At the PBEsol level, ordered In₀.₂₅Ga₀.₇₅As₀.₇₅Sb₀.₂₅ in Amm2, no. 38 (remark: doubtful) shows an isotropic shear modulus μ (Hill approximation) of 33.20 GPa, a Young's modulus E in the Hill approximation of 83.82 GPa, a Poisson's ratio νH in the Hill approximation of 0.262, an estimated Vickers hardness (empirical correlation) of 5.013 GPa, a polycrystalline P-wave velocity of 4.356 km/s and a speed of sound (shear waves, polycrystal) of 2.472 km/s.
At the r2SCAN level, cubic Pb₂MgTeO₆ (under biaxial strain of +1% in the (001) plane) shows a theoretical minimum vertical band gap of 3.307 eV.